Computed values

* Ti4NbN5 (R-3m), uniaxial strain ∥ [0001]: +3%, transverse dimensions constant: DFT (PBE) near-Fermi-level density of states (DOS, window half-width ≈ 0.2 eV) 0.410 states/eV per atom
* Ta2GeC (P3m1): DFT-LDA mass per unit volume 11.41 g/cc, average distance from each atom to its closest neighbor 2.155 Å, cell parameter a 3.156 Å, cell parameter along the c axis 7.534 Å, mean first-shell distance at the Ta site 1.998 Å
* Li2Zn2AlSb (R3m), uniaxial strain ∥ [0001]: +2%, transverse dimensions constant: rev-vdW-DF2 near-Fermi-level density of states (DOS, window half-width ≈ 0.2 eV) 0.279 states/eV per atom
* Al2InGaO6 (R3): DFT (PBEsol) m_e* 0.31 m_0
* Ge3HfO8 (P2/m): CHGNet 0.3.0+D3(BJ) (machine-learned potential) atomic volume 10.3 Å³ per atom
* CaIn2ZrO6 (R32), same cell size and shape as PbIn2ZrO6: DFT (PBE) (remark: doubtful) hole effective mass m_h* harmonically averaged over directions 1.755 m_0
* MgSiO3 (C2/m), +1.5% biaxial strain in the (001) plane: DFT (PBEsol) hole effective mass m_h* harmonically averaged over directions 2.646 m_0, energy relative to the unstrained structure 3.764 meV/atom, average in-plane stress (σ_xx + σ_yy)/2 (tensile > 0) 4.233 GPa
* PbTiSb2 (R3m), uniaxial strain ∥ [0001]: -3.6%, transverse dimensions constant: DFT (PBE) energy relative to the unstrained structure 5.561 meV/atom, uniaxial normal stress (compression negative) -1.202 GPa
* tetragonal CsPb2Cl5, pressure: 3 GPa: DFT (PBEsol) volumetric change -12.04 %
* B2 cobalt monoaluminide (Pm-3m): DFT (r2SCAN) atomic volume 11.2 Å³ per atom
* InGa2BP4 (P3m1): DFT (PBE) mass per unit volume 4.078 g/cc, average distance from each atom to its closest neighbor 2.264 Å, cell parameter a 3.789 Å, cell parameter along the c axis 12.74 Å, mean first-shell distance at the P site 2.330 Å
* Mg2ZnO3 (P3m1), -1.6% isotropic strain within the (0001) plane: DFT (PBEsol) m_e* 0.29 m_0